Calculated properties

At the transition-state theory on optB88-vdW//r2SCAN+rVV10 level, the reaction GaMe3 → C3H8Ga* + H* (by C-H scission; GaMe3 = trimethylgallium) on bare Mo(110) (1.12 nm² cell, gas at 10 Pa) (remark: r2SCAN+rVV10 missed its lab check on sticking probabilities; a lower, reacted state exists; assumes that the H is carried off; with estimated vibrations) shows a log10 of the net rate per site in s⁻¹ at 150 °C, for this reaction in the absence of competing ones of 4.4, a log10 of the net rate per site in s⁻¹ at 250 °C, for this reaction in the absence of competing ones of 4.3, a log10 of the net rate per site in s⁻¹ at 350 °C, for this reaction in the absence of competing ones of 4.3 and a log10 of the net rate per site in s⁻¹ at 450 °C, for this reaction in the absence of competing ones of 4.3.

At the PBEsol ΔSCF on HSE06 geometries level, an O atom (bonded to 3 Al at 1.77 to 1.86 Å; 3.3 Å from the defect's centre; 2.4 Å into the amorphous Al2O3 from the interface) at an O vacancy with added 2 H (charge +2; 0.9 Å into the amorphous InGa3Zn2O8 from the interface) in a stack of bilayer of a-Al2O3 on top of a-InGa3Zn2O8 (remark: atoms' shifts narrowly missed their lab check; one small model of the interface; includes a wider rearrangement of the stack) shows a ΔEB(O 1s) relative to the same atom in the defect-free system of 0.82 eV, an O 1s ΔBE, initial-state part (with defect minus without, same atom) of 0.76 eV and a contribution of final-state screening to the oxygen 1s XPS shift compared with the same atom without the defect of 0.06 eV.

According to LDA on r2SCAN+rVV10 geometries, the 180° domain boundary on (21-30) in wurtzite MgS (IDB*, kink density 1 per 2.5 cells, wall displacement via kink migration, εxx = εyy = +3% with z along the polar axis) (remark: not checked against measurements) has a domain wall energy of 73.1 mJ/m² and a domain-wall motion barrier per unit wall area of 37.0 mJ/m².

According to harmonic transition-state theory on RPBE//rev-vdW-DF2, the reaction Ir(CH2CHCH2)2* + O* → Ir(CH2CHCH2)(CH2CCH2)* + OH* on Ir(211) has a 200 °C forward rate constant per site at unit coverages, log10(k/s⁻¹) of -6.5, a 300 °C forward rate constant per site at unit coverages, log10(k/s⁻¹) of -3.3, a 400 °C forward rate constant per site at unit coverages, log10(k/s⁻¹) of -1.0 and a log10 of the reverse rate constant in s⁻¹ at 300 °C, per site at unit coverages of -4.1.

At the r2SCAN+rVV10 level, a C atom (bonded to 3 H and C) of intact adsorbed EtSH on fluorinated monoclinic HfO2(-111) surface (18.3 F/nm²) (0.76 nm⁻² coverage) (remark: the surface is metastable, as it has a lower form; a bond of the surface opens) shows a bond length d(C-H) of 1.09 Å, a C–C bond length of 1.52 Å and a vertical position with respect to the top non-H surface atom prior to adsorption of 2.8 Å.

According to rev-vdW-DF2, CH3CH2CH2CH3 adsorbed on Al-terminated γ-TiAl(110) (remark: this method missed its lab check) has an Ead (negative = bound) of -0.34 eV and a formation energy relative to CH4(g) and H2(g) of 1.61 eV.

According to r2SCAN with spin–orbit coupling + Boltzmann transport with a constant mean free path, C15 LaPt2 (space group Fd-3m) (r2SCAN structure) (remark: not checked against measurements) has a transverse orbital magnetoresistance ratio averaged over three axes for field times mean free path of 100 T nm of 1.4 %, a transverse orbital magnetoresistance ratio averaged over three axes for field times mean free path of 1000 T nm of 59 %, a longitudinal Lorentz-force magnetoresistance Δρ/ρ0 (three-axis mean, B × mean free path = 100 T nm) of 0.42 % and a longitudinal Lorentz-force magnetoresistance Δρ/ρ0 (three-axis mean, B × mean free path = 1000 T nm) of 10 %.

According to rev-vdW-DF2, adsorbed (CH3)2NNH2 on W(110) (remark: this method missed its lab check) has an Ead (negative = bound) of -1.88 eV and an energy of formation from CH4(g), NH3(g) and H2(g) of 1.51 eV.

According to CCSD(T)//ωB97X-D3(BJ), the splitting of a free RuCl2(CO)2 molecule into neutral RuCl(CO)2 and Cl fragments (remark: not checked against measurements) has a bond dissociation energy at 0 K of 2.83 eV.

According to r2SCAN+rVV10, TiO2 in the rutile structure with In on 1 of the Ti sites and F on 1 of the O sites in 8 formula units (most stable of the configurations tested, unstressed, monoclinic Cm) (remark: not checked against measurements) has an oxygen character of the valence-band-edge states of 0.97, a Ti weight at the conduction band minimum (CBM) of 0.93 and an O weight at the conduction band minimum (CBM) of 0.06.

According to ωB97X-D3(BJ), the product complex of the gas-phase reaction Si(CH3)3(N(CH3)2) + Si(O)(OSiH3)3 → Si(CH3)3(N(CH2)(CH3)) + Si(OH)(OSiH3)3 (doublet; second reactant: a molecular model of a non-bridging oxygen, which is an Si-O radical; surface modeled: silica) has a C-H internuclear distance for the bond broken in going from reactants to products of 1.97 Å, a carbon-hydrogen bond order from Mayer analysis for the bond that the reaction breaks of 0.20, a separation of the oxygen and hydrogen atoms between which the reaction forms a bond of 0.98 Å and a Mayer bond order of the O–H bond formed in the reaction of 0.84.

According to DFT-r2SCAN, a Zn atom (bonded to 4 O; 3.88 Å from the defect) at interstitial H (charge +1; as a hydroxyl; nearest metals Zn at 2.4 Å, Zn at 2.5 Å, Zn at 2.7 Å, Ga at 2.9 Å and In at 2.9 Å) in amorphous In-Ga-Zn-O (In:Ga:Zn = 1:3:6) (remark: such values missed their lab check; a learned potential made the glass) has a ⁶⁷Zn quadrupole coupling constant (C_Q) of 17.3 MHz and a quadrupole asymmetry parameter η of 0.23.

At the rev-vdW-DF2 level, the elementary step NH3* + I* → NH2* + HI* on Al/Sc-terminated Al3Sc(111) shows a stretched N-H bond length in the TS geometry (bond breaking) of 1.76 Å, a dTS(H-I), forming bond of 1.74 Å, a transition-state imaginary-mode wavenumber with immobile slab atoms, sign dropped of 257 cm-1, a net QTAIM charge on the adsorbate in the transition state of -0.84 e and a change in forward activation energy on including zero-point energy of -0.18 eV.

At the DFT-HSE06 level, Pd on Si's site in β-Si3N4 (space group P63/m) (in its lowest form at each charge) (remark: the spin is unsure; the supercell may bias an open shell's anisotropy; not checked against measurements) shows a lowest eigenvalue of the elastic dipole tensor in charge state 0 (positive for lattice expansion) of 4.1 eV, a second-largest principal component of the elastic dipole tensor for charge state 0 (positive if the defect expands the lattice) of 14.0 eV and a maximum eigenvalue of the elastic dipole tensor Pij for q = 0 (positive = expansive) of 19.1 eV.

According to HSE06 on r2SCAN geometries, an O atom (bonded to 3 Ga; 2.88 Å from the defect) at an O vacancy holding one H (charge +1; as H on metal; the missing O was bonded to 3 Ga; nearest metals Ga at 1.7 Å, Ga at 1.9 Å, Ga at 2.1 Å, Ga at 3.3 Å and Ga at 3.4 Å) in a-Ga2O3 (remark: such values missed their lab check; a learned potential made the glass) has an electric quadrupole coupling constant C_Q of the O-17 nucleus of 4.93 MHz.

At the r2SCAN ΔSCF on r2SCAN+rVV10 geometries level, an N atom (in C8H24N4Ta; bonded to 2 C and Ta; N-C 1.45 to 1.46 Å, N-Ta 2.01 Å) of reacted Ta(NMe2)5 (split into C8H24N4Ta (on Al and Ru), C2H5N (on Al and Ru) and H (on Ru)) on pristine RuAl (110) facet (1.00 nm⁻² coverage) (remark: its lab check passed, but had no case like this; other products may be lower) shows a N 1s core-level binding energy relative to EF (calibrated against one experimental peak) of 398.39 eV.

According to r2SCAN with HSE06 band edges, the point defect Cu_i in hawleyite (CdS) (atoms exchanged with reservoirs of the pure elements) (remark: a lower state may be missing; not checked against measurements) has a formation energy (EF = Eg/2) of 0.54 eV and a lowest-formation-energy charge state at midgap of 1 e.

According to DFT-r2SCAN, cleavage on the (01-12) plane of Bi (space group R-3m) (A7 structure, cut between atomic planes 3.07 Å apart) has a tensile stress across the cleavage plane when rigidly opened by 0.15 Å of 3.73 GPa, a tensile stress across the cleavage plane when rigidly opened by 0.3 Å of 5.69 GPa, a tensile stress across the cleavage plane when rigidly opened by 0.45 Å of 6.50 GPa, a tensile stress across the cleavage plane when rigidly opened by 0.55 Å of 6.62 GPa, a tensile stress across the cleavage plane when rigidly opened by 0.6 Å of 6.59 GPa and a tensile stress across the cleavage plane when rigidly opened by 0.8 Å of 6.09 GPa.

According to PBEsol ΔSCF on HSE06 geometries, a Si atom (bonded to 3 Si at 2.35 to 2.40 Å; 2.2 Å from the defect's centre; 4.6 Å into the Si from the interface) at a Si vacancy (charge -1; spin moment 1 μB; 4.8 Å into the Si from the interface) in a stack of SiO2 on Si(110) (remark: atoms' shifts narrowly missed their lab check; one small model of the interface; includes a move of the unpaired electrons, which photoemission may not show; the frozen core made Si's shifts 12% too large in test molecules) has a contribution of final-state screening to the silicon 2p XPS shift compared with the same atom without the defect of -0.42 eV.

According to HSE06 + one-dimensional multiphonon theory, the point defect N_Al in AlN (μ_tot(q = -2) = 2 μB, μ_tot(q = -3) = 1 μB, q = -3 in a metastable atomic configuration) (remark: such values missed their lab check badly, and real capture can be far faster) has a σn(T = 300 K) for direct multiphonon capture of an electron at a defect of charge -2 of 1.4e-18 cm², a σn(T = 150 K) for direct multiphonon capture of an electron at a defect of charge -2 of 1e-19 cm², a σn(T = 450 K) for direct multiphonon capture of an electron at a defect of charge -2 of 4.3e-18 cm², an electron capture coefficient Cn at 300 K by direct multiphonon capture, initial charge state -2 of 3e-11 cm³/s and an Ea of the electron capture cross section around 300 K, defect initially in charge state -2 of 0.08 eV.

According to DFT-r2SCAN, an O atom (bonded to 1 Ga and 3 Zn; 3.71 Å from the defect) at interstitial H (charge +1; as a hydroxyl; nearest metals Zn at 2.3 Å, Ga at 2.5 Å, Zn at 2.6 Å, Ga at 2.7 Å and Zn at 3.4 Å) in a-InGaZnO4 (remark: not checked against measurements; a learned potential made the glass; without the cell's charged background, about 0.2 eV higher per unit of positive charge; with the core hole its sign may differ) has an initial-state contribution to the O 1s binding energy shift from the average over O atoms in the defect-free film of 0.47 eV and a change in the atom's initial-state O 1s binding energy on introducing the defect of 0.12 eV.

According to r2SCAN+rVV10, the reaction In* + 3 F* + SiH4(g) → In vacancy + InHF2(g) + SiH3F(g) at a top In atom (originally bonded to 6 F) on InF3(01-12) (1.17 nm² cell) (remark: this method missed its lab check on which materials etch) has a ΔE_overall per atom removed of 4.00 eV.

According to r2SCAN+rVV10, the etch step (*O)(*Si)(*SiH)SiH + H(g) → (*O)(*SiH)SiH2 + *Si• (H• breaking the Si-Si back bond; O inserted in one of its back bonds) on Si(100)-(2×1), with one H on each dimer atom (1.18 nm² cell) has a new Si-H bond length in the product of 1.48 Å.

At the ωB97M-V/SMD//B3LYP-D4 level, Si–Si scission of Si(SiH3)2(OH)-SiH3 (a cluster representing silicon) by HF in combination with HCl in aqueous medium (associative reaction path, 1 M etchant as a preformed complex, 3 added explicit waters) (remark: this method missed its lab check; the change with temperature is unreliable) shows a maximum Gibbs energy rise from the reactants or any minimum to a later transition state at 80 °C of 127.2 kJ/mol and a log10(k_Eyring/s⁻¹) per bond at 80 °C with 1 mol/L pre-associated etchant of -6.0.